First-principles data

1T-HfS2 (P-3m1), +1.12% shear strain between [1-100] and [0001] / PBE+D3(BJ) / harmonic mean of the directional hole effective masses: 0.654 m0 / strain energy E_s: 0.104 meV per atom / shear stress: 0.143 GPa
tantala (#25), [001]–[100] shear strain: +2.25% / PBE / harmonic mean of the directional hole effective masses: 1.887 m0 / strain energy E_s: 1.437 meV per atom / shear stress: 1.593 GPa